Simulation summary

m-hafnium(IV) oxide, Si$_{\mathrm{Hf}}$-Lu$_{\mathrm{Hf}}$ associate, charge state -1 by r2SCAN (remark: such values missed their lab check, which had only other elements) -> initial-state Hf 4f BE shift vs. pristine bulk (one atom, 3.8 Å from defect center) -0.54 eV, initial-state Hf 4f BE shift vs. pristine bulk (one atom, 4.3 Å from defect center) -0.40 eV, initial-state Hf 4f BE shift vs. pristine bulk (one atom, 4.5 Å from defect center) -0.24 eV, initial-state Hf 4f BE shift vs. pristine bulk (one atom, 4.9 Å from defect center) -0.53 eV